Computed values

Compound; Case; Functional; Remark; Average per-bond F–Sn ICOHP of introduced fluorine (coordinated by 2 Sn, at least one exceeding its height by more than 0.6 Å) [eV]; F–Sn bond order ⟨ICOBI⟩ for added F with 2-fold Sn coordination and at least one bonded Sn more than 0.6 Å above it
fluorinated rutile SnO₂ (110) facet with 4.7 × 10¹⁴ terminal F/cm² and 4.7 × 10¹⁴ bridging F/cm², after replacement of 3.1 × 10¹⁴ O/cm² by 2 F each; in-plane supercell area: 1.29 nm2; r2SCAN+rVV10; "a rebuilt layer, which a real surface needn't reach; from a provisional projection; sensitive to the slab's thickness"; -3.80; 0.33